1. triclinic IFCl$_{2}$ [No. 2]: vdW-DF-C09 average electron effective mass 0.63 m_e
2. Ge4Sb2Te7 [R-3m]: r²SCAN+rVV10 average electron effective mass 0.09 m_e
3. cubic Li$_{4}$HF$_{3}$ [No. 221]: PBEsol average electron effective mass 1.25 m_e
4. hexagonal SrHSeBr [No. 186]: revTPSS average electron effective mass 0.47 m_e
5. rhombohedral copper gold sulfide Cu$_{3}$AuS$_{2}$ [No. 155], +4.5% uniaxial strain along [0001]: r2SCAN average electron effective mass 0.60 m_e
6. triclinic C$_{9}$Fe$_{3}$O$_{9}$Te$_{2}$ [No. 2], at 1.5 GPa: r²SCAN+rVV10 (remark: doubtful) average electron effective mass 3.81 m_e
7. rhombohedral Be$_{3}$Zn$_{4}$S$_{5}$Se$_{2}$ [No. 160], +2.25% shear strain between [1-100] and [0001]: r2SCAN average electron effective mass 0.27 m_e
8. tetragonal lutetium tantalum oxide LuTaO$_{4}$ [No. 141]: vdW-DF-C09 average electron effective mass 0.51 m_e